compound  space group  system  theory  remark  energy of substitution [eV]
SrZn₅  No. 191  Al_Zn defect (6-fold site), 1 out of 30  GGA-PBEsol  -  0.04
La2AsTe  R3m  I substituting for Te, 1 in 13  HSE06 hybrid DFT  doubtful: it includes the strain energy of another functional's geometry  0.58
NbCoAl₅  No. 123  Ir_Co defect, 1 out of 4  r2SCAN meta-GGA  -  -1.15
Gd₂Ni₁₂As₇  No. 174  Lu_Gd defect (15-fold site), 1 out of 4  SevenNet-0 (machine-learned potential)  -  0.26